Measurements on the interface of GaN with ZnGeN2 find a valence band offset of 1.55 eV (ZnGeN2's edge is the higher, film, average of Zn 3d and Ge 3d results, XPS). With r2SCAN+rVV10 with HSE06 band edges, we obtain for GaN(10-10) (P6_3mc)/ZnGeN2(100) (Pna2_1) a valence band offset of the film with respect to the substrate of 0.0851 eV and a conduction band offset of the film with respect to the substrate of 0.0201 eV. With r2SCAN+rVV10 with HSE06 band edges, we obtain for NaCl(110) (Fm-3m)/Ag2SiS3(001) (P2_1/c) a valence band offset of the film with respect to the substrate of -1.97 eV and a conduction band offset of the film with respect to the substrate of 2.21 eV. With r2SCAN+rVV10 with HSE06 band edges, we obtain for Al2O3(100) (C2/m)/CuAlO2(10-10) (P6_3/mmc) a valence band offset of the film with respect to the substrate of -1.78 eV and a conduction band offset of the film with respect to the substrate of 1.35 eV. Calculations on LiF(100) (Fm-3m)/NaF(100) (Fm-3m) with r2SCAN+rVV10 with HSE06 band edges yield a valence band offset of the film with respect to the substrate of -1.02 eV and a conduction band offset of the film with respect to the substrate of 1.99 eV.